CH3CH2O adsorbed on Ru(0001) precovered with 1.3 PhEt per nm² (1.59 nm² cell, PhEt: ethylbenzene) was studied in rev-vdW-DF2, where its shortest O–Ru bond length between adsorbate and surface equals 2.16 Å, its r(C–H) within the adsorbate equals 1.10 Å, its intramolecular C–C bond length of the adsorbed species equals 1.51 Å and its r(C–O) within the adsorbate equals 1.44 Å.